DFT results

| compound | symmetry | case | functional | remark | density of states within about 0.4 eV of the Fermi level [states/eV per atom] |
|---|---|---|---|---|---|
| Ag2AlO4 | I41/a | on the lattice of Ag2InO4 | r²SCAN | doubtful: the average over energy may be far from the value at the Fermi level itself, and can even change the other way | 0.540 |
| Hf3NbO8 | P-4m2 | -0.75% biaxial strain in the (001) plane | GGA-PBEsol | doubtful: the average over energy may be far from the value at the Fermi level itself, and can even change the other way | 0.301 |
| ordered NbMo2.5W2.5 | P2/c | +0.5% biaxial strain in the (001) plane | r²SCAN+SOC | - | 0.453 |
| Cu3O4Zn | Pm-3n | - | GGA-PBEsol | - | 0.396 |